Crystal; Symmetry; System; Method; Density of states within about 0.2 eV of the Fermi level [states/eV per atom]
BaAg₂As₂; I4/mmm, tetragonal; at 4 GPa; HSE06; 0.244
Y₃NiZn₂Al₃; P-62m, hexagonal; -; LAK; 0.571